## Co3(C2O4)(SeO3)2 (C2/m)
r2SCAN+U results
u_rms(Co) along a at 298 K: 0.086 angstrom
b-axis RMS displacement of Co at 298 K: 0.090 angstrom
rms displacement of Co along c at 298 K: 0.101 angstrom
u_rms(C) along a at 298 K: 0.085 angstrom
b-axis RMS displacement of C at 298 K: 0.108 angstrom
rms displacement of C along c at 298 K: 0.085 angstrom

## BaCuO7Te2 (Ama2)
r2SCAN results
u_rms(Te) along a at 298 K: 0.064 angstrom
b-axis RMS displacement of Te at 298 K: 0.073 angstrom
rms displacement of Te along c at 298 K: 0.062 angstrom
u_rms(O) along a at 298 K: 0.089 angstrom
b-axis RMS displacement of O at 298 K: 0.103 angstrom
rms displacement of O along c at 298 K: 0.079 angstrom

## Sr2TbRuO6 (P21/c)
r2SCAN results
u_rms(Ru) along a at 298 K: 0.053 angstrom
b-axis RMS displacement of Ru at 298 K: 0.054 angstrom
rms displacement of Ru along c at 298 K: 0.054 angstrom
u_rms(O) along a at 298 K: 0.088 angstrom
b-axis RMS displacement of O at 298 K: 0.091 angstrom
rms displacement of O along c at 298 K: 0.090 angstrom

## O6RuSbZn (P42nm)
r2SCAN results
rms displacement of O along c at 298 K: 0.066 angstrom
rms vibrational amplitude of oxygen in a direction perpendicular to c at 298 K: 0.080 angstrom

## CdGaSm (P-62m)
r2SCAN results
rms displacement of Sm along c at 298 K: 0.082 angstrom
rms vibrational amplitude of samarium in a direction perpendicular to c at 298 K: 0.084 angstrom
rms displacement of Cd along c at 298 K: 0.100 angstrom
rms vibrational amplitude of cadmium in a direction perpendicular to c at 298 K: 0.092 angstrom
rms displacement of Ga along c at 298 K: 0.087 angstrom
rms vibrational amplitude of gallium in a direction perpendicular to c at 298 K: 0.089 angstrom

## Hf3GaC2 (P63/mmc)
r2SCAN results
rms displacement of Hf along c at 298 K: 0.053 angstrom
rms vibrational amplitude of hafnium in a direction perpendicular to c at 298 K: 0.050 angstrom
rms displacement of Ga along c at 298 K: 0.059 angstrom
rms vibrational amplitude of gallium in a direction perpendicular to c at 298 K: 0.125 angstrom
rms displacement of C along c at 298 K: 0.064 angstrom
rms vibrational amplitude of carbon in a direction perpendicular to c at 298 K: 0.059 angstrom

## Ba2CaO3 (P-3m1)
r2SCAN results
rms displacement of Ba along c at 298 K: 0.097 angstrom
rms vibrational amplitude of barium in a direction perpendicular to c at 298 K: 0.090 angstrom
rms displacement of Ca along c at 298 K: 0.085 angstrom
rms vibrational amplitude of calcium in a direction perpendicular to c at 298 K: 0.109 angstrom
rms displacement of O along c at 298 K: 0.105 angstrom
rms vibrational amplitude of oxygen in a direction perpendicular to c at 298 K: 0.108 angstrom

## Ba8O24Sb4Zr3 (I4/mmm)
r2SCAN results
rms displacement of Ba along c at 298 K: 0.080 angstrom
rms vibrational amplitude of barium in a direction perpendicular to c at 298 K: 0.079 angstrom
rms displacement of Zr along c at 298 K: 0.055 angstrom
rms vibrational amplitude of zirconium in a direction perpendicular to c at 298 K: 0.055 angstrom
rms displacement of Sb along c at 298 K: 0.052 angstrom
rms vibrational amplitude of antimony in a direction perpendicular to c at 298 K: 0.052 angstrom